Calculated properties

Y₂TaNbO₈ (space group C2), N_O (site 4 of 4), sublattice concentration 1/16 by PBEsol -> energy of substitution 5.45 eV
orthorhombic chromium monoboride, P_B, sublattice concentration 1/12 by r²SCAN (remark: doubtful: it includes the strain energy of another functional's geometry) -> energy of substitution 1.64 eV
rock-salt PbSe (space group Fm-3m), S substituting for Se, 1 in 16 by optB88-vdW -> energy of substitution -0.20 eV
Bi₃SbTe₆ (space group P1), P_Te (site 1 of 6), sublattice concentration 1/18 by LDA (remark: doubtful: it includes the strain energy of another functional's geometry) -> energy of substitution 1.22 eV
CuPt-ordered GaAlAs₂, Si_As (next to 1 Al and 3 Ga), sublattice concentration 1/14 by PET-OMat-S (machine-learned potential) -> energy of substitution 1.27 eV
ThSbTe (space group P4/nmm), Ba substituting for Th, 1 in 8 by r2SCAN+D3(BJ)-ATM (remark: doubtful: it includes the strain energy of another functional's geometry) -> energy of substitution -0.93 eV
GeSiO₄ (space group Cmmm), Al_Si, sublattice concentration 1/4 by PBEsol -> energy of substitution 0.99 eV
La3Si2 (space group P4/mbm), Al substituting for Si, 1 in 12 by PBEsol -> energy of substitution 1.01 eV
Ba2Zr6BCl17 (space group I4/m), S substituting for Cl (site 4 of 4), 1 in 17 by PBEsol (remark: doubtful) -> energy of substitution 1.92 eV
WVO₄ (space group Cmmm), N_O (next to 2 V and 1 W), sublattice concentration 1/16 by PBEsol (remark: not the ground state) -> energy of substitution 2.67 eV
Li₂TaNbO₆ (space group R3), Ni_Li (site 1 of 2), sublattice concentration 1/8 by PBE -> energy of substitution 4.22 eV
stannite Cu₂ZnGeTe₄, Cd_Cu, sublattice concentration 1/8 by MACE-MPA-0 (machine-learned potential) -> energy of substitution -0.31 eV
HfZrN₂ (space group P4/mmm), Mo_Hf, sublattice concentration 1/8 by PET-OMAD-S (machine-learned potential) -> energy of substitution 3.44 eV
graphite (C) (space group P63/mmc), Ge substituting for C (site 1 of 2), 1 in 36 by RPBE (remark: doubtful: it includes the strain energy of another functional's geometry) -> energy of substitution 5.55 eV
PtPd2 (space group P-3m1), Ga substituting for Pt, 1 in 9 by PBE (remark: doubtful: it includes the strain energy of another functional's geometry) -> energy of substitution -1.64 eV
SiGe (space group P6̄m2), In_Si, sublattice concentration 1/18 by r²SCAN (remark: doubtful: it includes the strain energy of another functional's geometry) -> energy of substitution 0.92 eV
Ba₂AgSb (space group Fm3̄m), Se_Sb, sublattice concentration 1/8 by PBEsol (remark: doubtful) -> energy of substitution -0.85 eV
SrPbNb₂O₆ (space group P4/mmm), Bi_Pb, sublattice concentration 1/4 by SevenNet-0 (machine-learned potential) -> energy of substitution 1.42 eV
CdO (cadmium oxide) (space group Fm3̄m), N_O, sublattice concentration 1/16 by PBE+D3 (remark: doubtful) -> energy of substitution 4.25 eV
ScAlO3 (space group R32), Ti substituting for Sc, 1 in 8 by PBEsol -> energy of substitution 1.83 eV
TaNbCo₄ (space group F4̄3m), Zn_Co, sublattice concentration 1/16 by PET-OMat-S (machine-learned potential) -> energy of substitution 0.26 eV
SnSi2Ge3 (space group P3m1), Ta substituting for Sn, 1 in 4 by PBE -> energy of substitution 2.19 eV
LiOH (lithium hydroxide) (space group P4/nmm), Pd_Li, biaxial ε∥ = -1% on (001), doping level 1/8 by PBE+D3(BJ) -> energy of substitution 5.19 eV
PtCuAl4 (space group I422), Sn substituting for Al, 1 in 16 by LDA -> energy of substitution 0.52 eV